* BiPtTe (space group P213): r2SCAN+rVV10 volume 24.9 Å³ per atom